Simulation summary

We ran r2SCAN with HSE06 band edges on samarium incorporated on the gallium sublattice (Sm_Ga) in hexagonal Ga2S3 (6a site at (0.01, 0.33, 0)) and found that its emission width at 300 K (electron capture at charge +1) is 0.46 eV.